Computed values

r2SCAN run on Cl6InK2Tl3 (space group C2, #5), on the lattice of K2Tl3InBr6 (remark: without LO-TO splitting) finished: highest phonon wavenumber at q = 0 (without LO–TO splitting) = 133 cm⁻¹
OFR2 run on Mg5Te6Zn (space group P-31m, #162) (remark: doubtful: the gap is so narrow that the bands may be crossed or inverted) finished: calculated energy band gap = 0.08 eV